Calculated properties

Task: estimate the PBEsol on r2SCAN geometries result for the recoil ejection of Si(NH3) from the surface of β-Si3N4(0001) functionalized with 6.0 NH2 and 6.0 NH per nm² and then modified by adding 0.7 HCl per nm² (whole Si(NH3) group kicked along the outward surface normal, 3 Si–N bonds to the surface, group's Si atom 2.70 Å below the topmost atom, 1.50 nm² cell, 0 K) (remark: not checked against measurements).
Answer: ΔE for removal of neutral Si(NH3) to infinity (all atoms frozen) 16.00 eV

Task: estimate the rev-vdW-DF2 result for the band of the symmetric Mo-C stretch of C bonded to Co, three Mo and O (mixed with the skeletal bend at C bonded to Co, three Mo and O; one mode per cell) at the reacting site after the step CoCp(CO)2 → Co(C5H5)(CO)* + CO* on bare Mo(110) (1.1 nm² cell) (remark: the product may have lower forms).
Answer: avg. bond length (stretching bonds) 2.194 angstrom

Task: estimate the LAK on r2SCAN geometries result for a Zn atom (bonded to 4 O; 2.64 Å from the defect) at interstitial H (charge -1; as a hydroxyl; nearest metals Ga at 2.4 Å, Ga at 2.6 Å, Zn at 2.6 Å, Zn at 2.8 Å and Zn at 3.0 Å) in non-crystalline Ga-Zn oxide of metal composition Ga:Zn = 1:2 (remark: such values missed their lab check; a learned potential made the glass; metals trap two of the electrons, and in HSE06 such forms are almost never as stable as charge +1).
Answer: electric quadrupole interaction constant C_Q(⁶⁷Zn) 28.5 MHz

Q: What does r2SCAN give for the Mg–Sc complex (Mg_{Hf}–Sc_{Hf}) in ordered Hf0.5Zr0.5O2 (Pc) (ordered alloy, lowest-energy configuration for each charge state) (remark: the pair may not be bound; not checked against measurements)?
A: The P_min (q = -3, EF at VBM), lowest principal value of the elastic dipole tensor Pij (P > 0 for expansion) is -0.3 eV, the median eigenvalue of Pij for q = -3 and EF = Ev (positive = lattice expansion) is 8.9 eV and the most positive principal value of the elastic dipole tensor for charge state -3, Fermi level pinned at the VBM (positive for an expansive defect) is 10.0 eV.

Task: estimate the rev-vdW-DF2 on r2SCAN+rVV10 geometries result for the reaction Ge-Ge + CH3OH → Ge-OCH3 + H-Ge of one molecule with one Ge-Ge bond in vitreous GeSe (at a 2.47 Å bond chosen as representative, where the Ge under attack is bound to 2 Se and 2 Ge and the departing Ge to 2 Se and 2 Ge, the latter's back bonds at 91°, 102° and 151° to the bond) (remark: barely checked against measurements; a learned potential made the glass; probably about 0.2 eV too low, to judge by coupled cluster on molecules).
Answer: ETS (vs. free gas + empty glass) 2.02 eV and transition-state energy above the molecule's lowest state beside the bond 2.73 eV

Task: estimate the r2SCAN result for Ta substituting for Co at the coincidence interface of Si-terminated CoSi2(111) with Ta-terminated WC-type TaN(0001) (area per solute 0.86 nm², supercell with 7:12 surface cells, rotation angle 10.9°, in-plane strains in TaN of -2.2% and -2.2%) (remark: not checked against measurements; an idealized interface, with no sites tried inside the TaN; the conductor would break within itself first).
Answer: free-surface segregation energy from its most stable form, off the lattice sites beside an empty Co site, in bulk CoSi2 (negative if bound) (solute on the TaN fracture surface) 0.51 eV

Q: What does ωB97X-D3(BJ) give for the transition state of the gas-phase silylation MoH2Cp2 + Si2Cl6 → MoH(SiCl3)Cp2 + SiHCl3 (via the spin-singlet route)?
A: The interatomic distance R(Mo-H) of the cleaving bond is 1.73 angstrom, the Mayer bond order for the Mo-H bond being cleaved is 0.42, the length of the breaking Si–Si bond is 2.92 angstrom, the Mayer bond order of the scissile Si–Si bond is 0.43, the r(Mo–Si) for the bond being formed is 2.56 angstrom and the MBO(Mo···Si) for the bond being formed is 0.84.

Task: estimate the RPBE on rescaled r2SCAN geometries result for the bound B–vacancy pair, with the vacancy on the Si site, in Ti5Si3 (P6_3/mcm) (remark: not checked against measurements).
Answer: common logarithm of the vacancy content per matrix atom that puts half of the B in B–vacancy complexes at 100 °C -22.2, common logarithm of the vacancy content per matrix atom that puts half of the B in B–vacancy complexes at 400 °C -12.9 and common logarithm of the vacancy content per matrix atom that puts half of the B in B–vacancy complexes at 800 °C -8.6

Task: estimate the LAK on r2SCAN geometries result for a Ga atom (bonded to 4 O; 3.12 Å from the defect) at an O vacancy with one H 4.1 Å away (charge +1; as H on metal; the missing O was bonded to 3 Ga; the metals nearest to the vacant site are Ga at 2.2 Å, Ga at 2.6 Å, Ga at 2.9 Å, Ga at 3.1 Å and Ga at 3.1 Å) in non-crystalline In-Ga oxide of metal composition In:Ga = 1:5 (remark: such values missed their lab check; a learned potential made the glass).
Answer: ⁷¹Ga C_Q -16.8 MHz

Q: What does r2SCAN + T-matrix and Boltzmann transport give for In-site Na in ZnInGaO4 (R3m) (ordered structure, neutral defects, concentration 1 × 10²⁰ cm⁻³, directionally averaged) (remark: this method missed its lab check; the real, disordered material conducts heat much less well)?
A: The lattice thermal conductivity at 300 K with defect scattering from the mass difference only is 22.3 W/m-K and the phonon thermal conductivity at 300 K with defect-induced force-constant changes but no mass difference is 15.6 W/m-K.

Q: What does RPBE//rev-vdW-DF2 give for CN adsorbates on η2-CuAl(001) with Al/Cu termination, b < c < a axis convention (lateral cell area: 1.23 nm²) (remark: not checked against measurements; lies above a mixture of thinner and denser layers in rev-vdW-DF2)?
A: The coverage-dependent average formation energy per adsorbate, θ = 4.9 nm⁻², relative to CH4, NH3 and H2 in the gas phase is 2.64 eV.

Q: What does DD-RSH-CAM give for Zn-site Ta in zinc-blende ZnS?
A: The highest stable charge state is 3 e and the lowest thermodynamically stable charge state is 0.00 e.

Q: What does LDA give for anatase-phase TiO2 in which 1 In and 1 P replace Ti atoms in a cell of 16 formula units (stress-free Pm cell, most stable ordering found, in the frame of the ideal anatase cell with a ≤ b) (remark: the same calculation in r2SCAN+rVV10 missed its lab check; the cell is polar, so this may be a frozen ferroelectric's response)?
A: The soft-mode frequency along the a axis is 38 cm⁻¹, the polar soft-mode frequency ωSM along b is 35 cm⁻¹, the soft-mode frequency (E ∥ c) is 309 cm⁻¹, the soft-mode fraction of the ionic dielectric constant along a is 0.11, the soft-mode fraction of the ionic dielectric constant along b is 0.41 and the soft-mode fraction of the ionic dielectric constant along c is 0.13.

Task: estimate the LAK on r2SCAN geometries result for a Zn atom (bonded to 4 O; 2.91 Å from the defect) at interstitial H (charge +1; as a hydroxyl; nearest metals In at 2.5 Å, In at 2.7 Å, In at 2.8 Å, Zn at 2.9 Å and Zn at 3.1 Å) in In-Ga-Zn oxide (amorphous, 2:1:3 metal atomic ratio) (remark: such values missed their lab check; a learned potential made the glass).
Answer: electric quadrupole interaction constant C_Q(⁶⁷Zn) 32.6 MHz

Q: What does r2SCAN on r2SCAN+rVV10 geometries give for an N atom (in a molecule with no bond to the surface; bonded to H and 2 C; accepting an H bond from O) of intact adsorbed HNEtMe on a-SiO2 functionalized with OH at 4.1 groups/nm² (adsorbed at a surface density of 0.69 × 10¹⁴ per cm²) (remark: one small patch, and a learned potential made the glass; the surface is metastable, as it has a lower form; at best metastable, as a reacted form is lower)?
A: The ground-state partial charge on N from Bader analysis is -1.16 e, the Bader charge on N in the core-hole state, including the charge of the hole is -1.17 e and the ΔN_Bader of the adsorbate (core-hole state minus ground state, overestimates charge transfer) is 0.15.

Q: What does LDA give for Ca-substituted polar orthorhombic Hf0.75Zr0.25O2 with Ca on 3.12% of cation sites and 1.56% of the O sites vacant to compensate it (σ = 0, Hf23Zr8CaO63 SQS (one configuration), homogeneous P reversal through P4_2/nmc) (remark: the same calculation in r2SCAN+rVV10 missed its lab check; real films switch at far lower fields)?
A: The forward-switching intrinsic Ec, from the steepest gradient of the energy–polarization path is 11.5 MV/cm and the backward-switching intrinsic Ec, from the steepest gradient of the energy–polarization path is 10.8 MV/cm.

Q: What does DD-r2SCAN + one-dimensional multiphonon theory with HSE06 coupling give for Ga on Si's site next to a vacancy of Ge in zinc-blende SiGe (F-43m) (an ordered alloy, net spin 1 μB at charge 0 and 2 μB at charge -1) (remark: the same atoms are lower as another defect; the spin is unsure; the carrier changes its orbital on the way; other routes probably dominate; such values missed their lab check badly, and real capture can be far faster)?
A: The direct nonradiative multiphonon electron capture cross section at T = 300 K, initial charge state 0 is 8.5e-23 cm².

Q: What does r2SCAN + harmonic transition-state theory give for Br diffusing interstitially in ZrN (Fm-3m) (in its equilibrium configuration Br kicks out a host N atom and occupies its site) (remark: not checked against measurements; the small cell strains the interstitial, raising its energy; the small cell strains the saddle, raising its energy; most of the impurity would be trapped at vacancies, so a measured diffusivity would be lower)?
A: The log₁₀[D(100 °C)/(m² s⁻¹)] is -45.2, the log₁₀[D(400 °C)/(m² s⁻¹)] is -28.2, the log₁₀[D(800 °C)/(m² s⁻¹)] is -20.4, the diffusion activation energy Q (from the slope of the Arrhenius plot at 400 °C) is 2.81 eV and the log10 of the diffusion pre-exponential factor D0 (m²/s) at 400 °C is -7.2.

Task: estimate the PBEsol result for an isolated Co adatom on Rh(111) under 1.5% biaxial compressive strain.
Answer: nearest-neighbour distance to Rh at the saddle point for the most facile hop 2.28 angstrom, saddle-point height over the outermost atom of the clean surface, lowest-energy hopping path 1.81 angstrom, Bader charge at the saddle point of the lowest-barrier hop 0.32 e and magnitude of the adatom's Hirshfeld spin moment at the transition state of the lowest-barrier hop 2.14 Bohr magnetons

Task: estimate the HSE06 result for the B–O complex (B_{Ga}–O_{As}) in ZB GaAs (charge 0, spin 1/2, about C3v symmetry, nucleus: B with 3 As at 2.06 Å, part of the defect and with the most spin) (remark: this charge is never the stable one; in a test radical the isotropic part was over 25% off the all-electron value).
Answer: smallest-magnitude principal value of the ¹¹B hyperfine tensor 85.4 MHz, middle ¹¹B hyperfine tensor eigenvalue (ordered by magnitude) 85.4 MHz, principal ¹¹B hyperfine coupling constant with the largest absolute value 180 MHz and core-polarization contribution to the ¹¹B isotropic hyperfine coupling constant -44.3 MHz

Task: estimate the r2SCAN+rVV10 result for a metal-ferroelectric-metal stack of (111)-oriented Pca2_1 Hf0.5Zr0.5O2 and Rh(111) electrodes at zero bias (6 cation planes thick, ordered alloy, fcc Rh strained to fit the film, abrupt single-domain model, polarization counted from cubic fluorite, with 1/2 O added and 1/2 H added for each outermost cation at its top interface, polarized toward the top interface, at the interface that the polarization points toward) (remark: not checked against measurements).
Answer: d_int (last cation plane of the film to first plane of the electrode) 3.16 angstrom, buckling of the first electrode layer 0.20 angstrom, areal Bader charge density of the nearer half of the electrode 2.10 e/nm², average net Bader charge of the outermost H in the film 0.19 e, average net Bader charge of the outermost O in the film -1.22 e and maximum protrusion of film hydrogen beyond the film's outermost cations 2.34 angstrom

Task: estimate the LAK on r2SCAN geometries result for an O atom (bonded to 4 In; 2.91 Å from the defect) at interstitial H (charge +1; as a hydroxyl; nearest metals Ga at 2.5 Å, In at 2.6 Å, In at 2.6 Å, In at 2.9 Å and In at 3.1 Å) in In-Ga-Zn oxide (amorphous, 5:1:3 metal atomic ratio) (remark: such values missed their lab check; a learned potential made the glass; the sign means little, as η is near 1).
Answer: ¹⁷O quadrupolar coupling constant C_Q 3.65 MHz

Q: What does PBEsol give for (Mg, Hf) co-doped layered hexagonal Al0.67Sc0.33N with 4.17% Mg and 4.17% Hf on the cation sites, layers held flat (fully relaxed, single Al28Sc16Hf2Mg2N48 SQS) (remark: not checked against measurements)?
A: The total energy relative to the wurtzite structure is 15.6 meV per formula unit.

Q: What does RPBE+D4 give for Co impurity at the coincidence-matched Rh(111)/bilayer-graphene heterointerface (area per solute 0.81 nm², commensurate at 13:16 surface cells, twist angle of 13.9°, in-plane strains of -1.6% and -1.6% in the graphene) (remark: not checked against measurements; an idealized interface, with no sites tried inside the graphene; its dispersion energy is unsure; its electronic state is unsure)?
A: The segregation energy at the most stable site, relative to a substitutional site in bulk Rh (negative = favorable segregation) is -0.19 eV.